Computed values

crystal	case	method	remark	result
reaction dmap* → CH3CHCH2N(CH3)CH3* + O* on Ni/Si-terminated NiSi(010) (axes b < a < c)	dmap: 1-dimethylamino-2-propoxide	harmonic transition-state theory on RPBE//rev-vdW-DF2	-	200 °C forward rate constant, log10(k/s⁻¹) 0.4; 300 °C forward rate constant, log10(k/s⁻¹) 2.8; 400 °C forward rate constant, log10(k/s⁻¹) 4.4; log10 of the backward rate constant in site⁻¹ s⁻¹ at 300 °C and unit coverages -7.3
reaction Rh(hfac)(CO)2* + O* → Rh(CO)2* + CF3C(O)2CHC(CF3)O* on Rh(111) precovered with 7.6 O per nm²	1.57 nm² cell, hfac: hexafluoroacetylacetonate	harmonic transition-state theory on rev-vdW-DF2	this method missed its lab check on clean surfaces' barriers; the layer rearranges into a higher form than its reference, and a lower one may exist; the layer has a lower arrangement that the search missed; the search may have missed a lower arrangement of the layer; the barrier may be too low, as DFT didn't follow the whole path; DFT didn't follow the whole path; may be too fast, as any rise to the separated fragments isn't counted	log10 of the forward rate constant in site⁻¹ s⁻¹ at 200 °C and unit coverages -7.3; log10 of the forward rate constant in site⁻¹ s⁻¹ at 300 °C and unit coverages -4.0; log10 of the forward rate constant in site⁻¹ s⁻¹ at 400 °C and unit coverages -1.6
elementary step CHCCCHO* + * → CHCCCO* + H* on Ir(100)	-	harmonic transition-state theory on RPBE//rev-vdW-DF2	-	200 °C forward rate constant, log10(k/s⁻¹) 11.3; 300 °C forward rate constant, log10(k/s⁻¹) 11.7; 400 °C forward rate constant, log10(k/s⁻¹) 12.1; log10 of the backward rate constant in site⁻¹ s⁻¹ at 300 °C and unit coverages 6.2
reaction MoCp2Cl2* + Zn* → MoCp2Cl* + ZnCl* on Mo(110)	-	harmonic transition-state theory on rev-vdW-DF2	this method missed its lab check on barriers; the barrier may be far too high, as the path may not begin at the reactant's lowest pose; DFT didn't follow the whole path	log10 of the forward rate constant in site⁻¹ s⁻¹ at 200 °C and unit coverages -5.4; log10 of the forward rate constant in site⁻¹ s⁻¹ at 300 °C and unit coverages -2.1; log10 of the forward rate constant in site⁻¹ s⁻¹ at 400 °C and unit coverages 0.1
the reaction cyclo[CH2CH2CH2CH2CH2CH]* → cyclo[CH2CH2CH2CH2CHCH]* + H* on Mo/Si-terminated tetragonal MoSi2(110)	-	harmonic transition-state theory on optB88-vdW//rev-vdW-DF2	the same calculation in rev-vdW-DF2 missed its lab check on barriers; the barrier may be too low, as DFT didn't follow the whole path	200 °C forward rate constant, log10(k/s⁻¹) 5.4; 300 °C forward rate constant, log10(k/s⁻¹) 6.8; 400 °C forward rate constant, log10(k/s⁻¹) 7.8; log10 of the backward rate constant in site⁻¹ s⁻¹ at 300 °C and unit coverages 5.6
dissociation of adsorbed SiBr$_2$CH$_3$ into adsorbed SiBrCH$_3$ and Br on Si/Ti-terminated C54 TiSi$_2$(131) (a < b < c setting)	-	harmonic transition-state theory on rev-vdW-DF2	this method missed its lab check on barriers	200 °C forward rate constant, log10(k/s⁻¹) 12.4; 300 °C forward rate constant, log10(k/s⁻¹) 12.4; 400 °C forward rate constant, log10(k/s⁻¹) 12.5; log10 of the backward rate constant in site⁻¹ s⁻¹ at 300 °C and unit coverages 9.2
elementary step SiH$_2$N(CH$_3$)$_2$* → N(CH$_3$)$_2$* + SiH$_2$* on Ti$_5$Si$_3$(0001) with mixed Si/Ti termination	-	harmonic transition-state theory on r2SCAN+rVV10//rev-vdW-DF2	the same calculation in rev-vdW-DF2 missed its lab check on barriers; run without spin, with rev-vdW-DF2's change with spin added; the program warned about an electronic state	200 °C forward rate constant, log10(k/s⁻¹) -0.7; 300 °C forward rate constant, log10(k/s⁻¹) 1.8; 400 °C forward rate constant, log10(k/s⁻¹) 3.5; log10 of the backward rate constant in site⁻¹ s⁻¹ at 300 °C and unit coverages 2.3
reaction Al(N(CH3)2)I* → Al(N(CH3)2)* + I* on Al/Cu-terminated θ-CuAl2(101)	-	harmonic transition-state theory on r2SCAN+rVV10//rev-vdW-DF2	the same calculation in rev-vdW-DF2 missed its lab check on barriers; the surface itself rearranges	200 °C forward rate constant, log10(k/s⁻¹) 8.2; 300 °C forward rate constant, log10(k/s⁻¹) 8.9; 400 °C forward rate constant, log10(k/s⁻¹) 9.5; log10 of the backward rate constant in site⁻¹ s⁻¹ at 300 °C and unit coverages 7.6
cyclo[CH$_2$CH$_2$CH$_2$CHCH]* -> cyclo[CH$_2$CH$_2$CHCHCH]* + H* on Al-terminated NiAl(100)	-	harmonic transition-state theory on RPBE//rev-vdW-DF2	-	200 °C forward rate constant, log10(k/s⁻¹) 3.9; 300 °C forward rate constant, log10(k/s⁻¹) 5.5; 400 °C forward rate constant, log10(k/s⁻¹) 6.6; log10 of the backward rate constant in site⁻¹ s⁻¹ at 300 °C and unit coverages 3.6; log10 of the reactive sticking probability at 300 °C -5.0
CH$_3$NH$_2$(ads) → CH$_2$NH$_2$(ads) + H(ads) on Si-terminated Mo$_5$Si$_3$(110)	-	harmonic transition-state theory on r2SCAN+rVV10//rev-vdW-DF2	the same calculation in rev-vdW-DF2 missed its lab check on barriers	200 °C forward rate constant, log10(k/s⁻¹) 3.2; 300 °C forward rate constant, log10(k/s⁻¹) 4.8; 400 °C forward rate constant, log10(k/s⁻¹) 5.8; log10 of the backward rate constant in site⁻¹ s⁻¹ at 300 °C and unit coverages 2.7; log10 of the reactive sticking probability at 300 °C -2.4
the reaction CH3OH* → CH2OH* + H* on Ru(0001) precovered with 11.8 F per nm²	1.02 nm² cell	harmonic transition-state theory on optB88-vdW//rev-vdW-DF2	the same calculation in rev-vdW-DF2 missed its lab check on clean surfaces' barriers; the barrier may be too high, as the path starts above the reactants' lowest state	200 °C forward rate constant, log10(k/s⁻¹) -3.2; 300 °C forward rate constant, log10(k/s⁻¹) -0.5; 400 °C forward rate constant, log10(k/s⁻¹) 1.4
elementary step Ni(CH$_3$)Cl(ads) + H(ads) → NiCl(ads) + CH$_4$(ads) on the Al-terminated (10-11) surface of Ni$_2$Al$_3$	-	harmonic transition-state theory on r2SCAN+rVV10//rev-vdW-DF2	the same calculation in rev-vdW-DF2 missed its lab check on barriers; the saddle is only one stage's, and another may be higher; DFT didn't follow the whole path	log10 of the forward rate constant in site⁻¹ s⁻¹ at 200 °C and unit coverages -0.2; log10 of the forward rate constant in site⁻¹ s⁻¹ at 300 °C and unit coverages 2.1; log10 of the forward rate constant in site⁻¹ s⁻¹ at 400 °C and unit coverages 3.8; log10 of the backward rate constant in site⁻¹ s⁻¹ at 300 °C and unit coverages 2.6
formation of adsorbed cyclic cyclo[CH(O)CHCHCHCHCH] and W from adsorbed W(C$_6$H$_6$) and O on W(110)	-	harmonic transition-state theory on r2SCAN+rVV10//rev-vdW-DF2	the same calculation in rev-vdW-DF2 missed its lab check on barriers; an adsorbate's ring lies on the surface, and has nearly left its metal; the barrier may be far too high, as the path may not begin at the reactant's lowest pose; only an estimate, as no saddle converged	log10 of the forward rate constant in site⁻¹ s⁻¹ at 200 °C and unit coverages -15.8; log10 of the forward rate constant in site⁻¹ s⁻¹ at 300 °C and unit coverages -10.8; log10 of the forward rate constant in site⁻¹ s⁻¹ at 400 °C and unit coverages -7.2
Ta(CH$_3$)$_3$Cl$_2$(ads) → Ta(CH$_3$)$_3$Cl(ads) + Cl(ads) on Al-terminated Al$_3$Ta(110), CH$_3$-precovered at 7.2 nm⁻²	slab cell with a surface area of 1.4 nm²	harmonic transition-state theory on rev-vdW-DF2	this method missed its lab check on clean surfaces' barriers; the layer has a lower arrangement that the search missed; only an estimate, as no saddle converged; may be too fast, as any rise to the separated fragments isn't counted	200 °C forward rate constant, log10(k/s⁻¹) -5.5; 300 °C forward rate constant, log10(k/s⁻¹) -2.4; 400 °C forward rate constant, log10(k/s⁻¹) -0.3; log10(reaction probability per collision from the gas) at 300 °C, site blocking by the layer ignored -17.0
the reaction Zr(CH3O)* + H* → Zr* + CH3OH* on Al-terminated D023-ZrAl3(110)	-	harmonic transition-state theory on r2SCAN+rVV10//rev-vdW-DF2	the same calculation in rev-vdW-DF2 missed its lab check on barriers; the saddle is only one stage's, and another may be higher; DFT didn't follow the whole path	log10 of the forward rate constant in site⁻¹ s⁻¹ at 200 °C and unit coverages -12.7; log10 of the forward rate constant in site⁻¹ s⁻¹ at 300 °C and unit coverages -8.3; log10 of the forward rate constant in site⁻¹ s⁻¹ at 400 °C and unit coverages -5.3; log10 of the backward rate constant in site⁻¹ s⁻¹ at 300 °C and unit coverages 9.1
reaction W((CH3)3CN)2(N(CH3)2)2* → W(CH3C(CH2)(CH3)N)((CH3)3CN)(N(CH3)2)2* + H* on Si-terminated tetragonal WSi2(112)	-	harmonic transition-state theory on optB88-vdW//rev-vdW-DF2	the same calculation in rev-vdW-DF2 missed its lab check on barriers	200 °C forward rate constant, log10(k/s⁻¹) -4.9; 300 °C forward rate constant, log10(k/s⁻¹) -1.8; 400 °C forward rate constant, log10(k/s⁻¹) 0.4; log10 of the backward rate constant in site⁻¹ s⁻¹ at 300 °C and unit coverages -6.8; log10 of the reactive sticking probability at 300 °C 0.0